Computed values

1. Cu2AgSn3Sb3 [R3]: DFT-r2SCAN (remark: doubtful: it includes the strain energy of another functional's geometry) excess enthalpy over a mechanical mixture of P3m1 CuSnSb and P3m1 AgSnSb 12.31 meV atom⁻¹